Relaxed structures from a DFT study of Cu on Zn's site next to Ga on Zn's site in ZnO (P63mc)

They can include metastable forms and reference structures, such as a clean host or a free molecule. Learned potentials proposed many of the starting structures, and made any amorphous part.

A periodic cell (CuGaO150Zn148, charge +1, net moment 1 μB), relaxed in HSE06:
300
Lattice="16.2469 0 0 -8.1234 14.0702 0 0 0 15.663" pbc="T T T"
Zn 3.248 1.875 0.001
Zn 6.497 1.887 0.007
Zn 9.749 1.881 0.001
Zn -1.627 4.68 0.001
Zn -3.256 7.499 0
Zn -3.263 13.138 0.003
Zn 0.017 13.148 0.01
Zn 3.258 13.137 0.005
O -1.61 10.323 1.937
O 0.003 1.873 1.98
O 3.255 1.87 1.982
O 6.499 1.872 1.984
O 9.743 1.872 1.982
O 12.996 1.874 1.982
O -1.624 4.689 1.984
O 1.626 4.689 1.981
O 4.873 4.689 1.98
O 8.122 4.689 1.979
O 11.371 4.69 1.978
O -3.247 7.509 1.981
O 0 7.51 1.971
O 3.247 7.506 1.981
O 6.497 7.505 1.978
O 9.749 7.505 1.978
O -4.864 10.318 1.978
O 1.621 10.318 1.973
O 4.873 10.319 1.982
O 8.128 10.318 1.978
O -6.49 13.129 1.979
O -3.234 13.122 1.968
O -0.01 13.126 1.973
O 3.245 13.13 1.985
O 6.5 13.13 1.978
Zn 1.625 0.936 2.608
Zn 4.876 0.933 2.612
Zn 8.122 0.938 2.615
Zn 11.373 0.939 2.61
Zn 14.623 0.937 2.605
Zn 0.001 3.749 2.608
Zn 3.25 3.75 2.608
Zn 6.498 3.754 2.609
Zn 9.747 3.753 2.606
Zn 12.996 3.752 2.606
Zn -1.623 6.565 2.606
Zn 1.624 6.565 2.607
Zn 4.873 6.567 2.606
Zn 8.123 6.567 2.603
Zn 11.373 6.566 2.605
Zn -3.238 9.383 2.601
Zn 0.004 9.378 2.613
Zn 3.251 9.38 2.609
Zn 6.501 9.38 2.604
Zn 9.752 9.38 2.605
Zn -4.871 12.191 2.61
Zn -1.622 12.182 2.624
Zn 1.625 12.192 2.612
Zn 4.876 12.195 2.609
Zn 8.126 12.194 2.605
O 1.627 0.936 4.593
O 4.876 0.932 4.595
O 8.121 0.933 4.597
O 11.37 0.937 4.595
O 14.622 0.937 4.59
O 0 3.752 4.592
O 3.248 3.75 4.593
O 6.497 3.75 4.594
O 9.746 3.751 4.591
O 12.996 3.753 4.591
O -1.622 6.569 4.591
O 1.622 6.568 4.592
O 4.87 6.568 4.591
O 8.122 6.567 4.588
O 11.374 6.568 4.59
O -3.241 9.385 4.586
O -0.001 9.382 4.594
O 3.244 9.383 4.595
O 6.498 9.382 4.59
O 9.753 9.382 4.59
O -4.869 12.194 4.592
O -1.623 12.188 4.601
O 1.62 12.192 4.596
O 4.872 12.194 4.594
O 8.126 12.195 4.59
Zn 0 1.875 5.214
Zn 3.249 1.876 5.217
Zn 6.497 1.877 5.221
Zn 9.748 1.878 5.218
Zn 12.998 1.876 5.213
Zn -1.625 4.69 5.213
Zn 1.624 4.691 5.216
Zn 4.872 4.692 5.215
Zn 8.122 4.692 5.214
Zn 11.372 4.691 5.213
Zn -3.249 7.505 5.213
Zn 0 7.503 5.224
Zn 3.247 7.505 5.219
Zn 6.497 7.505 5.213
Zn 9.747 7.504 5.212
Zn -4.871 10.316 5.216
Zn -1.622 10.313 5.234
Zn 1.624 10.317 5.228
Zn 4.874 10.318 5.216
Zn 8.124 10.318 5.212
Zn -6.498 13.131 5.216
Zn -3.25 13.131 5.226
Zn 0.002 13.132 5.228
Zn 3.249 13.132 5.218
Zn 6.5 13.132 5.214
O 0 1.876 7.2
O 3.25 1.876 7.206
O 6.497 1.876 7.21
O 9.745 1.877 7.206
O 12.997 1.876 7.2
O -1.626 4.691 7.2
O 1.622 4.693 7.204
O 4.871 4.693 7.202
O 8.121 4.692 7.201
O 11.371 4.691 7.2
O -3.251 7.506 7.202
O -0.003 7.509 7.213
O 3.243 7.507 7.207
O 6.495 7.505 7.2
O 9.746 7.505 7.199
O -4.871 10.319 7.206
O -1.621 10.316 7.222
O 1.619 10.32 7.218
O 4.87 10.319 7.204
O 8.123 10.319 7.2
O -6.497 13.131 7.205
O -3.249 13.132 7.216
O 0 13.134 7.217
O 3.246 13.132 7.207
O 6.498 13.132 7.201
Zn 1.622 0.939 7.822
Zn 4.871 0.942 7.828
Zn 8.123 0.945 7.828
Zn 11.374 0.941 7.822
Zn 14.621 0.939 7.822
Zn -0.003 3.752 7.822
Zn 3.247 3.755 7.823
Zn 6.496 3.759 7.822
Zn 9.746 3.757 7.823
Zn 12.996 3.752 7.821
Zn -1.629 6.563 7.824
Zn 1.622 6.566 7.832
Zn 4.871 6.569 7.824
Zn 8.12 6.569 7.821
Zn 11.369 6.566 7.82
Zn -3.253 9.375 7.83
Zn 0.003 9.376 7.846
Zn 3.25 9.381 7.831
Zn 6.498 9.381 7.821
Zn 9.745 9.379 7.82
Zn -4.879 12.192 7.828
Zn -1.625 12.194 7.823
Zn 1.628 12.196 7.832
Zn 4.876 12.195 7.823
Zn 8.121 12.194 7.822
O 1.623 0.938 9.811
O 4.872 0.934 9.827
O 8.121 0.938 9.827
O 11.371 0.942 9.811
O 14.621 0.938 9.81
O -0.003 3.752 9.811
O 3.247 3.752 9.812
O 6.494 3.757 9.811
O 9.743 3.754 9.812
O 12.993 3.753 9.809
O -1.63 6.564 9.815
O 1.614 6.57 9.825
O 4.866 6.571 9.813
O 8.118 6.569 9.809
O 11.368 6.567 9.809
O -3.245 9.381 9.824
O 3.242 9.388 9.824
O 6.497 9.382 9.81
O 9.748 9.381 9.809
O -4.869 12.196 9.827
O -1.624 12.197 9.825
O 1.619 12.203 9.832
O 4.872 12.197 9.813
O 8.124 12.195 9.812
O -0.001 9.38 9.851
Zn -0.004 1.876 10.432
Zn 3.241 1.881 10.431
Zn 6.495 1.89 10.43
Zn 9.753 1.884 10.431
Zn 12.999 1.879 10.431
Zn -1.629 4.683 10.434
Zn 1.62 4.687 10.433
Zn 4.869 4.696 10.432
Zn 8.12 4.696 10.432
Zn 11.37 4.691 10.432
Zn -3.257 7.496 10.431
Zn -0.014 7.49 10.445
Zn 3.244 7.506 10.437
Zn 6.494 7.507 10.433
Zn 9.742 7.504 10.43
Zn -4.881 10.312 10.432
Zn -1.629 10.318 10.425
Zn 1.63 10.328 10.444
Zn 4.878 10.321 10.433
Zn 8.121 10.318 10.431
Zn -6.506 13.135 10.43
Zn -3.252 13.134 10.409
Zn -0.001 13.14 10.407
Zn 3.258 13.142 10.433
Zn 6.499 13.134 10.432
O 0.002 1.872 12.42
O 3.257 1.859 12.422
O 6.494 1.877 12.42
O 9.737 1.864 12.423
O 12.996 1.875 12.419
O -1.632 4.68 12.421
O 1.622 4.68 12.421
O 4.866 4.692 12.42
O 8.12 4.69 12.419
O 11.369 4.69 12.42
O -3.253 7.516 12.421
O 3.231 7.513 12.426
O 6.491 7.507 12.42
O 9.744 7.505 12.418
O -4.868 10.319 12.42
O 4.878 10.327 12.42
O 8.128 10.322 12.419
O -1.647 10.436 12.441
O 1.635 10.366 12.45
O -6.479 13.132 12.421
O 3.236 13.145 12.423
O 6.501 13.134 12.42
O -0.038 7.479 12.453
O -3.158 13.088 12.459
O -0.096 13.093 12.458
Zn 14.622 0.939 13.046
Zn -0.006 3.747 13.048
Zn 3.247 3.747 13.045
Zn 12.99 3.747 13.048
Zn 6.493 3.766 13.045
Zn 9.744 3.755 13.044
Zn 4.866 6.571 13.044
Zn 8.117 6.569 13.043
Zn 11.363 6.566 13.043
Zn -3.251 9.376 13.043
Zn 6.503 9.383 13.044
Zn 9.745 9.377 13.044
Ga -1.624 12.185 13.037
Zn 4.875 12.202 13.045
Zn 8.125 12.196 13.042
Zn 1.619 0.939 13.05
Zn 4.876 0.963 13.057
Zn 8.114 0.973 13.057
Zn 11.378 0.951 13.053
Zn -1.661 6.541 13.063
Zn 1.624 6.547 13.052
Cu 0.151 9.292 13.059
Zn 3.269 9.386 13.052
Zn -4.89 12.177 13.051
Zn 1.64 12.221 13.068
O -1.617 12.189 14.915
O 1.63 0.934 15.033
O 4.882 0.928 15.031
O 8.116 0.934 15.03
O 11.368 0.938 15.036
O 14.622 0.937 15.032
O -0.001 3.749 15.033
O 3.252 3.744 15.03
O 9.744 3.749 15.029
O 6.497 3.75 15.03
O 12.994 3.75 15.033
O -1.631 6.562 15.043
O 1.628 6.559 15.033
O 4.872 6.566 15.029
O 8.122 6.567 15.029
O 11.371 6.567 15.029
O -3.237 9.383 15.023
O 0.031 9.365 14.968
O 3.256 9.381 15.033
O 6.503 9.382 15.03
O 9.755 9.381 15.029
O -4.861 12.191 15.026
O 1.617 12.2 15.039
O 4.871 12.196 15.03
O 8.129 12.194 15.028
Zn -1.602 10.281 15.629
Zn 0 1.873 15.659
Zn 12.999 1.875 15.661
Zn 1.627 4.68 15.661
Zn 4.872 4.693 15.658
Zn 8.122 4.693 15.657
Zn 11.37 4.69 15.657
Zn 0.003 7.481 15.655
Zn 3.252 7.502 15.661
Zn 6.497 7.505 15.656
Zn 9.745 7.503 15.657
Zn -4.871 10.31 15.661
Zn 1.645 10.319 15.66
Zn 4.884 10.321 15.661
Zn 8.127 10.318 15.657
Zn -6.499 13.13 15.66
Zn 6.502 13.131 15.656

A periodic cell (CuGaO150Zn148), relaxed in HSE06:
300
Lattice="16.2469 0 0 -8.1234 14.0702 0 0 0 15.663" pbc="T T T"
Zn 3.198 1.85 0.002
Zn 6.513 1.881 0.006
Zn 4.87 4.688 0.001
Zn -4.885 10.328 -0.001
Zn 1.63 10.314 -0.001
Zn 0.024 13.15 0.008
Cu -6.853 13.053 0.234
O -3.224 13.136 1.869
O -0.006 1.892 1.989
O 3.269 1.889 1.983
O 6.502 1.872 1.983
O 9.746 1.879 1.983
O 12.993 1.879 1.981
O -1.63 4.697 1.981
O 1.628 4.694 1.978
O 4.881 4.695 1.986
O 8.122 4.689 1.981
O 11.37 4.692 1.982
O -3.248 7.502 1.982
O -0.001 7.509 1.98
O 3.249 7.505 1.981
O 6.499 7.504 1.983
O 9.749 7.507 1.979
O -4.861 10.315 1.985
O -1.625 10.325 1.977
O 1.622 10.321 1.984
O 4.871 10.318 1.977
O 8.123 10.319 1.98
O 0.002 13.138 1.985
O 3.242 13.135 1.982
O 6.49 13.134 1.98
O -6.454 13.166 2.152
Zn 8.132 0.945 2.619
Zn 11.375 0.94 2.606
Zn 14.625 0.939 2.598
Zn 1.625 0.977 2.617
Zn 4.873 0.958 2.611
Zn -0.004 3.762 2.602
Zn 3.252 3.765 2.607
Zn 6.5 3.757 2.612
Zn 9.749 3.756 2.609
Zn 12.997 3.754 2.604
Zn -1.624 6.567 2.607
Zn 1.624 6.567 2.604
Zn 4.875 6.572 2.608
Zn 8.125 6.569 2.604
Zn 11.371 6.568 2.606
Zn -3.246 9.37 2.611
Zn 0.003 9.378 2.609
Zn 3.251 9.381 2.604
Zn 6.5 9.385 2.599
Zn 9.746 9.386 2.601
Zn -4.868 12.179 2.608
Zn -1.598 12.184 2.614
Zn 1.632 12.193 2.614
Zn 4.873 12.195 2.6
Zn 8.132 12.206 2.594
O 4.88 0.929 4.582
O 8.123 0.938 4.6
O 11.369 0.94 4.592
O 14.62 0.942 4.589
O 1.63 0.963 4.615
O 6.499 3.749 4.596
O -0.001 3.763 4.591
O 3.255 3.758 4.593
O 9.746 3.753 4.595
O 12.996 3.756 4.591
O -1.624 6.571 4.594
O 1.624 6.569 4.591
O 4.874 6.568 4.594
O 8.124 6.565 4.59
O 11.374 6.568 4.592
O -3.242 9.379 4.594
O -0.002 9.385 4.593
O 3.246 9.381 4.591
O 6.498 9.379 4.588
O 9.752 9.382 4.589
O -4.842 12.192 4.594
O -1.626 12.2 4.582
O 1.62 12.195 4.597
O 4.869 12.195 4.589
O 8.119 12.192 4.595
Zn -0.005 1.885 5.214
Zn 3.257 1.884 5.222
Zn 6.5 1.877 5.226
Zn 9.75 1.879 5.224
Zn 12.997 1.878 5.211
Zn -1.626 4.693 5.216
Zn 1.625 4.692 5.216
Zn 4.876 4.695 5.222
Zn 8.123 4.692 5.22
Zn 11.373 4.692 5.217
Zn -3.249 7.503 5.221
Zn 0.001 7.506 5.219
Zn 3.249 7.505 5.217
Zn 6.5 7.506 5.213
Zn 9.748 7.506 5.213
Zn -4.87 10.316 5.216
Zn -1.625 10.32 5.223
Zn 1.626 10.318 5.221
Zn 4.874 10.319 5.21
Zn 8.123 10.32 5.209
Zn -6.492 13.138 5.176
Zn -3.242 13.135 5.242
Zn 0.002 13.134 5.227
Zn 3.25 13.134 5.216
Zn 6.498 13.134 5.207
O -0.002 1.881 7.2
O 3.259 1.879 7.205
O 6.499 1.876 7.209
O 9.745 1.876 7.209
O 12.993 1.879 7.198
O -1.626 4.693 7.203
O 1.626 4.691 7.203
O 4.875 4.69 7.207
O 8.122 4.69 7.206
O 11.371 4.691 7.203
O -3.249 7.507 7.206
O 0 7.506 7.206
O 3.248 7.504 7.204
O 6.498 7.502 7.199
O 9.748 7.502 7.199
O -4.87 10.317 7.2
O -1.624 10.322 7.207
O 1.622 10.319 7.207
O 4.871 10.317 7.195
O 8.124 10.315 7.196
O -6.493 13.133 7.177
O -3.241 13.136 7.217
O -0.003 13.132 7.21
O 3.245 13.134 7.202
O 6.495 13.134 7.194
Zn 1.625 0.937 7.807
Zn 4.874 0.942 7.843
Zn 8.123 0.939 7.837
Zn 11.374 0.939 7.827
Zn 14.621 0.941 7.816
Zn 0 3.754 7.827
Zn 3.248 3.754 7.832
Zn 6.498 3.753 7.834
Zn 9.748 3.754 7.83
Zn 12.998 3.753 7.826
Zn -1.625 6.566 7.83
Zn 1.625 6.566 7.83
Zn 4.874 6.568 7.828
Zn 8.123 6.568 7.827
Zn 11.372 6.567 7.828
Zn -3.25 9.381 7.834
Zn -0.001 9.38 7.834
Zn 3.25 9.38 7.828
Zn 6.497 9.381 7.817
Zn 9.749 9.38 7.819
Zn -4.879 12.195 7.817
Zn -1.622 12.192 7.845
Zn 1.626 12.194 7.833
Zn 4.873 12.193 7.817
Zn 8.128 12.198 7.802
O 1.625 0.939 9.793
O 4.873 0.939 9.828
O 8.12 0.937 9.826
O 11.371 0.938 9.813
O 14.619 0.943 9.798
O 3.247 3.75 9.818
O 6.497 3.75 9.821
O 0 3.753 9.812
O 9.747 3.753 9.816
O 12.996 3.754 9.812
O -1.626 6.566 9.817
O 1.623 6.564 9.816
O 4.872 6.564 9.814
O 8.122 6.566 9.813
O 11.372 6.567 9.814
O -3.249 9.382 9.821
O -0.003 9.38 9.822
O 3.247 9.379 9.814
O 6.492 9.376 9.801
O 9.753 9.378 9.803
O -4.872 12.192 9.801
O -1.624 12.192 9.83
O 1.621 12.195 9.82
O 4.867 12.19 9.801
O 8.123 12.194 9.79
Zn 0.002 1.871 10.432
Zn 3.237 1.873 10.444
Zn 6.496 1.877 10.448
Zn 9.751 1.878 10.438
Zn 13 1.876 10.435
Zn -1.624 4.687 10.44
Zn 1.621 4.687 10.443
Zn 4.869 4.689 10.441
Zn 8.123 4.693 10.439
Zn 11.374 4.691 10.438
Zn -3.251 7.503 10.44
Zn 0 7.501 10.441
Zn 3.249 7.503 10.439
Zn 6.497 7.506 10.437
Zn 9.747 7.506 10.437
Zn -4.879 10.322 10.44
Zn -1.627 10.314 10.45
Zn 1.626 10.316 10.439
Zn 4.875 10.319 10.436
Zn 8.121 10.316 10.411
Zn -6.5 13.135 10.417
Zn -3.258 13.129 10.436
Zn 0.002 13.132 10.447
Zn 3.253 13.132 10.437
Zn 6.495 13.135 10.41
O -0.001 1.868 12.41
O 3.25 1.865 12.431
O 6.491 1.872 12.444
O 9.746 1.876 12.425
O 12.993 1.879 12.42
O -1.623 4.687 12.425
O 1.623 4.684 12.429
O 4.868 4.686 12.428
O 8.12 4.689 12.427
O 11.372 4.691 12.424
O -3.25 7.506 12.426
O 0 7.503 12.428
O 3.246 7.502 12.425
O 6.495 7.501 12.422
O 9.747 7.503 12.423
O -4.879 10.326 12.426
O -1.627 10.323 12.445
O 1.624 10.316 12.427
O 4.874 10.318 12.421
O 8.121 10.301 12.388
O -6.492 13.126 12.393
O -3.25 13.133 12.427
O -0.006 13.129 12.442
O 3.245 13.132 12.423
O 6.483 13.141 12.387
Zn 4.863 0.934 13.025
Zn 8.128 0.941 13.048
Zn 11.376 0.938 13.046
Zn 14.624 0.935 13.041
Zn 6.494 3.758 13.048
Zn 9.749 3.755 13.047
Zn 12.998 3.751 13.048
Zn -1.627 6.561 13.049
Zn 4.872 6.565 13.048
Zn 8.121 6.569 13.046
Zn 11.371 6.567 13.047
Zn 0.003 9.375 13.049
Zn 3.254 9.378 13.048
Zn 6.503 9.383 13.047
Zn 9.74 9.384 13.04
Zn -1.633 12.196 13.03
Zn 1.631 12.19 13.046
Zn 4.882 12.197 13.046
Zn 8.12 12.194 12.993
Zn 1.612 0.91 13.087
Zn -0.001 3.733 13.054
Zn 3.243 3.741 13.054
Zn 1.624 6.559 13.05
Zn -3.264 9.381 13.054
Zn -4.898 12.205 13.067
O 7.996 12.121 14.923
O 8.121 0.94 15.037
O 11.363 0.939 15.033
O 14.604 0.945 15.025
O 1.619 0.975 15.023
O 3.265 3.733 15.041
O 6.491 3.735 15.038
O -0.007 3.752 15.038
O 9.742 3.754 15.034
O 12.99 3.757 15.034
O -1.624 6.567 15.035
O 1.624 6.56 15.037
O 4.871 6.558 15.035
O 8.122 6.562 15.034
O 11.369 6.566 15.034
O -3.248 9.372 15.039
O -0.009 9.393 15.038
O 3.246 9.377 15.035
O 6.491 9.361 15.031
O 9.756 9.384 15.028
O -4.68 12.177 15.029
O 1.607 12.192 15.035
O 4.848 12.194 15.03
O 4.887 0.83 15.073
O -1.682 12.252 15.076
Zn 4.881 10.32 15.65
Zn 6.495 13.136 15.648
Zn 0.009 1.848 15.655
Zn 9.752 1.884 15.661
Zn 12.994 1.879 15.656
Zn -1.624 4.686 15.656
Zn 1.625 4.673 15.651
Zn 8.119 4.69 15.658
Zn 11.369 4.692 15.659
Zn -3.252 7.496 15.658
Zn 0 7.502 15.655
Zn 3.249 7.5 15.657
Zn 6.495 7.499 15.659
Zn 9.746 7.509 15.655
Zn -1.637 10.299 15.66
Zn 8.123 10.324 15.651
Ga -3.253 13.119 15.651
Zn 3.244 13.134 15.658

A periodic cell (CuGaO150Zn148, charge +1, net moment 1 μB), relaxed in DD-r2SCAN (23.1% exact exchange):
300
Lattice="16.1289 0 0 -8.0644 13.968 0 0 0 15.5288" pbc="T T T"
Zn 3.226 1.861 0.001
Zn 6.45 1.872 0.008
Zn 9.678 1.866 0.001
Zn -1.615 4.647 0
Zn -3.232 7.445 0.001
Zn -4.839 10.237 0.002
Zn -3.239 13.043 0.01
Zn 3.231 13.039 0.004
Zn 0.015 13.051 0.014
O -1.601 10.25 1.934
O 0.003 1.859 1.966
O 3.232 1.855 1.968
O 6.452 1.858 1.971
O 9.672 1.857 1.968
O 12.901 1.86 1.967
O -1.612 4.656 1.969
O 1.614 4.655 1.966
O 4.838 4.654 1.965
O 8.063 4.654 1.964
O 11.289 4.656 1.964
O 6.45 7.45 1.962
O -3.223 7.455 1.967
O -0.001 7.457 1.957
O 3.223 7.451 1.965
O 9.679 7.451 1.964
O -4.83 10.244 1.966
O 1.606 10.243 1.958
O 4.836 10.244 1.965
O 8.068 10.243 1.964
O -6.443 13.033 1.965
O -3.211 13.026 1.959
O -0.011 13.029 1.962
O 3.219 13.034 1.97
O 6.452 13.034 1.963
Zn 1.613 0.929 2.587
Zn 4.841 0.927 2.594
Zn 8.063 0.93 2.596
Zn 11.29 0.931 2.588
Zn 14.516 0.929 2.582
Zn 0.001 3.722 2.584
Zn 3.226 3.723 2.585
Zn 6.451 3.726 2.587
Zn 9.676 3.725 2.584
Zn 12.902 3.724 2.583
Zn -1.612 6.517 2.585
Zn 1.612 6.517 2.584
Zn 4.838 6.519 2.582
Zn 8.064 6.519 2.58
Zn 11.29 6.519 2.583
Zn -3.217 9.315 2.586
Zn 0.002 9.31 2.596
Zn 3.226 9.312 2.586
Zn 6.453 9.312 2.581
Zn 9.68 9.312 2.584
Zn -4.836 12.103 2.592
Zn -1.611 12.096 2.612
Zn 1.612 12.102 2.593
Zn 4.84 12.106 2.585
Zn 8.066 12.105 2.583
O 1.615 0.929 4.556
O 4.841 0.925 4.562
O 8.062 0.926 4.563
O 11.287 0.929 4.558
O 14.516 0.93 4.552
O 0 3.725 4.554
O 3.225 3.723 4.556
O 6.45 3.722 4.557
O 9.676 3.723 4.554
O 12.902 3.725 4.553
O -1.611 6.522 4.555
O 1.609 6.521 4.554
O 4.836 6.519 4.553
O 8.064 6.519 4.551
O 11.292 6.52 4.554
O -3.217 9.317 4.555
O -0.002 9.314 4.561
O 3.22 9.314 4.556
O 6.451 9.313 4.552
O 9.682 9.314 4.555
O -4.833 12.106 4.56
O -1.612 12.1 4.573
O 1.608 12.103 4.561
O 4.837 12.106 4.555
O 8.067 12.106 4.553
Zn 0 1.862 5.169
Zn 3.225 1.862 5.174
Zn 6.451 1.864 5.179
Zn 9.677 1.864 5.174
Zn 12.904 1.862 5.168
Zn -1.613 4.656 5.168
Zn 1.612 4.657 5.171
Zn 4.837 4.658 5.17
Zn 8.064 4.658 5.169
Zn 11.29 4.656 5.168
Zn -3.225 7.45 5.171
Zn 0 7.449 5.181
Zn 3.224 7.45 5.172
Zn 6.45 7.45 5.167
Zn 9.676 7.449 5.168
Zn -4.836 10.241 5.175
Zn -1.61 10.237 5.196
Zn 1.612 10.242 5.186
Zn 4.838 10.242 5.17
Zn 8.064 10.243 5.168
Zn -6.451 13.035 5.174
Zn -3.227 13.036 5.189
Zn 0.002 13.037 5.189
Zn 3.226 13.036 5.174
Zn 6.452 13.036 5.169
O 0 1.862 7.14
O 3.227 1.862 7.147
O 9.675 1.863 7.148
O 12.903 1.862 7.14
O -1.614 4.657 7.141
O 1.611 4.659 7.144
O 4.836 4.658 7.142
O 8.063 4.657 7.141
O 11.289 4.656 7.14
O 9.676 7.45 7.14
O -3.226 7.451 7.145
O 3.221 7.451 7.145
O 6.449 7.45 7.139
O 4.836 10.243 7.143
O 8.064 10.244 7.14
O -6.449 13.035 7.147
O 3.223 13.036 7.148
O 6.451 13.037 7.141
O 6.45 1.862 7.154
O -0.001 7.454 7.154
O -4.835 10.243 7.15
O -1.609 10.241 7.169
O 1.608 10.244 7.16
O -3.225 13.036 7.163
O 0 13.038 7.164
Zn 1.61 0.932 7.756
Zn 4.836 0.936 7.765
Zn 8.066 0.938 7.765
Zn 11.292 0.934 7.755
Zn 14.516 0.932 7.755
Zn -0.002 3.724 7.755
Zn 3.224 3.728 7.756
Zn 6.45 3.732 7.755
Zn 9.677 3.729 7.756
Zn 12.902 3.725 7.754
Zn -1.615 6.515 7.759
Zn 1.612 6.517 7.764
Zn 4.837 6.521 7.756
Zn 8.062 6.52 7.754
Zn 11.287 6.517 7.754
Zn -3.229 9.306 7.767
Zn 0.004 9.306 7.783
Zn 3.228 9.311 7.762
Zn 6.451 9.312 7.754
Zn 9.674 9.31 7.754
Zn -4.844 12.103 7.765
Zn -1.613 12.105 7.764
Zn 1.618 12.106 7.768
Zn 4.841 12.106 7.756
Zn 8.062 12.105 7.756
O 1.612 0.931 9.73
O 4.837 0.928 9.748
O 8.063 0.931 9.748
O 11.289 0.934 9.729
O 14.515 0.931 9.727
O -0.002 3.724 9.728
O 3.225 3.725 9.73
O 6.448 3.729 9.729
O 9.674 3.727 9.73
O 12.9 3.725 9.727
O -1.616 6.516 9.734
O 1.606 6.521 9.74
O 4.834 6.522 9.729
O 8.06 6.521 9.727
O 11.287 6.519 9.728
O -3.221 9.313 9.747
O 3.222 9.317 9.738
O 6.451 9.313 9.727
O 9.677 9.312 9.728
O -4.834 12.107 9.748
O 4.837 12.107 9.73
O 8.065 12.105 9.73
O -0.001 9.311 9.771
O -1.612 12.108 9.752
O 1.608 12.113 9.752
Zn -0.004 1.863 10.343
Zn 3.216 1.868 10.342
Zn 6.449 1.876 10.342
Zn 9.685 1.871 10.342
Zn 12.906 1.865 10.342
Zn -1.616 4.65 10.344
Zn 1.61 4.653 10.344
Zn 4.835 4.662 10.343
Zn 8.063 4.661 10.343
Zn 11.289 4.656 10.342
Zn -3.231 7.44 10.343
Zn 9.672 7.449 10.342
Zn 3.224 7.45 10.347
Zn 6.449 7.451 10.343
Zn -4.847 10.237 10.344
Zn -1.616 10.24 10.336
Zn 4.843 10.245 10.344
Zn 8.062 10.242 10.343
Zn -6.46 13.041 10.342
Zn -3.23 13.04 10.323
Zn 0.002 13.045 10.322
Zn 3.236 13.046 10.343
Zn 6.452 13.038 10.343
Zn -0.008 7.434 10.359
Zn 1.623 10.249 10.356
O 3.232 1.846 12.318
O 9.668 1.85 12.318
O 0.001 1.859 12.316
O 6.448 1.86 12.317
O 12.903 1.861 12.315
O -1.619 4.647 12.316
O 1.611 4.647 12.317
O 4.833 4.656 12.316
O 8.063 4.654 12.315
O 11.288 4.656 12.316
O -0.028 7.43 12.345
O -3.225 7.461 12.318
O 3.213 7.456 12.32
O 6.447 7.452 12.316
O 9.676 7.451 12.314
O -4.832 10.246 12.318
O 8.069 10.247 12.315
O 1.622 10.282 12.337
O 4.842 10.25 12.316
O -1.63 10.359 12.346
O -6.432 13.038 12.318
O 3.213 13.049 12.319
O 6.453 13.038 12.316
O -3.136 12.992 12.357
O -0.094 12.996 12.355
Zn 1.606 0.933 12.939
Zn 11.297 0.943 12.942
Zn 14.516 0.932 12.935
Zn 4.839 0.956 12.945
Zn 8.059 0.963 12.945
Zn -0.004 3.721 12.936
Zn 3.224 3.72 12.933
Zn 6.448 3.736 12.934
Zn 9.675 3.726 12.932
Zn 12.898 3.721 12.936
Zn -1.639 6.496 12.949
Zn 1.613 6.504 12.937
Zn 4.833 6.522 12.932
Zn 8.06 6.52 12.931
Zn 11.284 6.518 12.932
Zn -3.232 9.305 12.935
Zn 3.239 9.316 12.936
Zn 6.455 9.315 12.932
Zn 9.674 9.309 12.933
Zn -4.855 12.091 12.941
Ga -1.613 12.102 12.932
Zn 4.839 12.112 12.932
Zn 8.066 12.108 12.931
Cu 0.098 9.252 12.962
Zn 1.63 12.123 12.951
O 0.017 9.302 14.848
O -1.607 12.102 14.795
O 1.618 0.927 14.908
O 4.847 0.92 14.905
O 8.057 0.925 14.904
O 11.285 0.93 14.909
O 14.516 0.93 14.905
O 0 3.722 14.906
O 3.229 3.717 14.903
O 6.45 3.722 14.903
O 9.674 3.721 14.902
O 12.9 3.723 14.906
O -1.619 6.516 14.915
O 1.615 6.514 14.906
O 4.838 6.518 14.902
O 8.064 6.518 14.902
O 11.29 6.52 14.902
O -3.215 9.317 14.899
O 3.229 9.312 14.905
O 6.454 9.313 14.903
O 9.684 9.313 14.903
O -4.825 12.103 14.902
O 1.602 12.109 14.91
O 4.834 12.107 14.903
O 8.07 12.106 14.901
Zn 0 1.859 15.525
Zn 12.904 1.861 15.527
Zn 1.615 4.648 15.525
Zn 4.837 4.658 15.524
Zn 8.063 4.658 15.523
Zn 11.287 4.656 15.523
Zn 0.002 7.429 15.522
Zn 3.228 7.447 15.525
Zn 9.674 7.449 15.523
Zn 6.451 7.45 15.521
Zn -1.599 10.213 15.51
Zn 1.629 10.242 15.525
Zn 4.845 10.244 15.525
Zn 8.067 10.242 15.523
Zn -6.451 13.034 15.527
Zn 6.453 13.035 15.521
